Calculated properties

low-cristobalite SiO₂(101) (single-silanol coverage: 4.9 nm⁻²), band of the wag of OH2 bonded to Mg (mixed with the rock of OH2 bonded to Mg; skeletal bend at Si bonded to four O; one mode per cell) at the reacting site before the step Mg-O-H* + Hf(NMe2)4 → Mg-O-Hf(NMe2)3* + HNMe2 (earlier: MgCp2 binds at O-H and loses Cp as CpH, then H2O replaces the grafted group's Cp with OH, releasing CpH), 1.6 nm² cell by r2SCAN+rVV10 (remark: other bonds also changed, which the equation doesn't show) → portion of the band attributable to the stated motion 29 %
bare Si(001)-2×1, band of the wag of GeH2 bonded to Ge (mixed with the wag of H bonded to Ge and Si; the higher in wavenumber of 2 such; one mode per cell) at the reacting site after the step Ge2H6(g) → Ge2H5* + H* (at the two atoms of one dimer (bare Si and bare Ge)), 2.4 nm² cell by r2SCAN+rVV10 (remark: the product may have lower forms) → portion of the band attributable to the stated motion 38 %
pristine Ru(0001) slab, band of the skeletal bend at C bonded to O and W (mixed with the skeletal bend at C bonded to O, two Ru and W; skeletal bend at W bonded to five C and four Ru; the lower in wavenumber of 2 such; 2 modes per cell) at the reacting site before the step W(CO)5* → W(CO)4* + CO* (earlier: W(CO)6 dissociates at its bond to CO), 1.0 nm² cell by r2SCAN+rVV10 → portion of the band attributable to the stated motion 31 %